Calculated properties

rev-vdW-DF2 run on dissociation of adsorbed BI into adsorbed B and I on Cu(111) finished: d(B–I) at the transition state for the bond being cleaved = 2.84 Å, magnitude of the imaginary vibrational wavenumber at the saddle point, slab kept rigid = 34 1/cm, total net Bader charge of the adsorbed species in the TS geometry = -0.23 e, change in forward activation energy on including zero-point energy = -0.01 eV